When a Ga vacancy near the interface of a HfO<sub>2</sub> layer on a GaN(0001) substrate (interface 2: N-polar GaN(000-1) against HfO<sub>2</sub>, site 1.6 Å into GaN with 4 N neighbours) is calculated with hybrid DFT (HSE06) (remark: one site in one model; a metastable level; the defect moves or rebonds away from this site; includes a wider rearrangement of the stack; not converged with the cell's size; this method missed its lab check; includes rebonding), the vertical transition level relative to the valence band maximum of GaN, q = +4 → +3 is 2.31 eV, the E<sub>rel</sub> (q: +4 → +3, after the vertical transition) is 1.04 eV, the vertical transition level relative to the valence band maximum of GaN, q = +3 → +4 is -0.15 eV, the E<sub>rel</sub> (q: +3 → +4, after the vertical transition) is 1.42 eV and the mass-weighted distortion ΔQ (+4/+3) is 14.5 amu^½ Å.
When Ga-vacancy defect near the interface of a pseudomorphically strained Al<sub>0.25</sub>Ga<sub>0.75</sub>N epilayer on GaN(0001) (interface 2: N-polar GaN(000-1) against Al<sub>0.25</sub>Ga<sub>0.75</sub>N, site 4.2 Å into GaN with 4 N neighbours) is calculated with hybrid DFT (HSE06) (remark: one site in one model; this method missed its lab check), the vertical transition level relative to the valence band maximum of GaN, q = -2 → -3 is 2.92 eV, the E<sub>rel</sub> (q: -2 → -3, after the vertical transition) is 0.69 eV, the vertical transition level relative to the valence band maximum of GaN, q = -3 → -2 is 1.70 eV, the E<sub>rel</sub> (q: -3 → -2, after the vertical transition) is 0.54 eV and the mass-weighted distortion ΔQ (-2/-3) is 1.8 amu^½ Å.